stannite Cu2ZnSiS4 [I-42m] by r2SCAN shifted to the HSE06 gap -> calculated absorption onset relative to the band gap 0.12 eV, direct absorption onset at α = 10 μm⁻¹ 3.72 eV, linear absorption coefficient (direct transitions, 589 nm) 0.00 per μm, maximum theoretical PV efficiency for a 0.5-micrometer-thick absorber (direct absorption only) 8.7 %
K2Ca2USe6 [C2/m] by r2SCAN+rVV10 shifted to the HSE06 gap -> calculated absorption onset relative to the band gap 0.39 eV, direct absorption onset at α = 10 μm⁻¹ 2.60 eV, linear absorption coefficient (direct transitions, 589 nm) 0.13 per μm, maximum theoretical PV efficiency for a 0.5-micrometer-thick absorber (direct absorption only) 14.3 %
LiSr2CuAs2 [P-6m2] by r2SCAN shifted to the HSE06 gap -> calculated absorption onset relative to the band gap 0.06 eV, direct absorption onset at α = 10 μm⁻¹ 2.63 eV, linear absorption coefficient (direct transitions, 589 nm) 6.3 per μm, maximum theoretical PV efficiency for a 0.5-micrometer-thick absorber (direct absorption only) 30.6 %
Bi2MnCrO6 [P1] by r2SCAN+U shifted to the HSE06 gap -> calculated absorption onset relative to the band gap 0.35 eV, direct absorption onset at α = 10 μm⁻¹ 2.91 eV, linear absorption coefficient (direct transitions, 589 nm) 0.00 per μm, maximum theoretical PV efficiency for a 0.5-micrometer-thick absorber (direct absorption only) 12.9 %